DFT results

GGA-PBEsol run on BaGaGe (P63/mmc), r2SCAN structure finished: mean Fermi velocity = 4.70 ×10⁵ m/s
r2SCAN+rVV10 run on CO on TiN(111) terminated by a complete O layer in the following N positions, with H on one third of the O, coverage 1.08 × 10¹⁴ cm⁻², molecular state (remark: an idealized termination) finished: deformation energy of the surface = 0.01 eV, deformation energy of the adsorbate = 0.00 eV, interaction energy of the deformed adsorbate and surface = -0.28 eV, nonlocal dispersion term of the adsorption energy = -0.11 eV, zero-point energy change on adsorption = 0.03 eV, highest harmonic wavenumber of the adsorbate = 2185 cm-1